[HSE06] single oxygen vacancy with an added NH unit near the amorphous SiO2/amorphous InGaZnO4 heterointerface, a-InGaZnO4 side of interface 1, d = 2.2 Å (remark: one site in one model; a lower structure may be missing; the passivant doesn't stay bonded at the defect; a nearby site is lower; a lower state of another sort isn't counted; includes a wider rearrangement of the stack; an unsure charge correction; not checked against measurements): passivation reaction energy (negative if exothermic) exchanging atoms with N2 molecules and H2 molecules, Fermi level at mid-gap of amorphous InGaZnO4 = -0.37 eV, reaction energy of defect + NH3 → passivated defect + H2 (negative if exothermic), Fermi level at mid-gap of amorphous InGaZnO4 = 0.74 eV
[r2SCAN] regular Si-Si bond with added NH near the interface of SiO2 on Si0.75Ge0.25(001) strained to Si, 1.6 Å deep in Si0.75Ge0.25, measured from interface 1 (remark: one site in one model; a lower structure may be missing; not checked against measurements): ΔE_pass vs. N2 and H2 molecules, Fermi level at the Si0.75Ge0.25 midgap (exothermic < 0) = -1.34 eV, passivation reaction energy (negative if exothermic) from NH3, releasing H2 (Fermi level at mid-gap of Si0.75Ge0.25) = -0.35 eV
[HISS] an O vacancy with added NH near the interface of Al2O3 on As-terminated In0.5Ga0.5As(001), 1.0 Å into the amorphous Al2O3 from interface 1, the upper As-terminated (001) face of In0.5Ga0.5As against Al2O3 (remark: one site in one model; includes a wider rearrangement of the stack; not checked against measurements): ΔE_pass vs. N2 and H2 molecules, Fermi level at the In0.5Ga0.5As midgap (exothermic < 0) = -2.33 eV, passivation reaction energy (negative if exothermic) from NH3, releasing H2 (Fermi level at mid-gap of In0.5Ga0.5As) = -1.10 eV
[HISS] Ge dangling bond (backed by two Si and one Ge) with added NH2 near the interface of SiO2 on relaxed Si0.5Ge0.5(001), 0.9 Å deep in Si0.5Ge0.5, measured from interface 1 (remark: one site in one model; the site was built around H, so may be tight; a lower structure may be missing; not checked against measurements): ΔE_pass vs. N2 and H2 molecules, Fermi level at the Si0.5Ge0.5 midgap (exothermic < 0) = -1.82 eV, ΔEr of passivation by NH3 releasing 1/2 H2 (ΔEr < 0 exothermic), EF = midgap of Si0.5Ge0.5 = -0.59 eV
[HISS] Ga dangling bond (backed by three N) with added NH2 near the interface of Al2SiO5 on GaN(0001), 0.8 Å into the GaN from its (0001) gallium-face interface with Al2SiO5 (interface 1) (remark: one site in one model; the site was built around H, so may be tight; a lower structure may be missing; the passivant also bonds to other atoms; its depth differs with its charge; not checked against measurements): ΔE_pass vs. N2 and H2 molecules, Fermi level at the GaN midgap (exothermic < 0) = -0.13 eV, ΔEr of passivation by NH3 releasing 1/2 H2 (ΔEr < 0 exothermic), EF = midgap of GaN = 1.09 eV